First-principles data

Q: What does hybrid DFT (HSE06) give for Au at a substitutional site neighboring an O interstitial (Au_Si–O_i) in diamond cubic Si (charge 0, spin 1/2, about Cs symmetry, nucleus: Si with 3 Si at 2.33 to 2.36 Å and 1 Au at 2.42 Å, with the most spin, mean of 2 alike)?
A: The atomic spin population (Voronoi partitioning) is 0.186 electrons, the l = 0 projected spin population in the atom's PAW sphere is 0.011 electrons, the net p-electron spin within the atom's projector augmented-wave sphere is 0.071 electrons and the integrated d spin density inside the atomic PAW sphere is 0.001 electrons.